Task: estimate the HSEsol result for AgYSe2 (I4_1md, no. 109).
Answer: theoretical direct gap Eg^dir 2.47 eV, density 6.15 g cm⁻³ and energy above the convex hull of competing phases 47 meV/atom
In experiments on AgYSe2 (orthorhombic, AgErSe2 type, P212121), the density is 5.79 g/cm³ (X-ray density).

Q: What does DFT-HSE06 give for Cs2SiF6 (P-3m1, no. 164)?
A: The magnetization M is 0.00 μB/atom.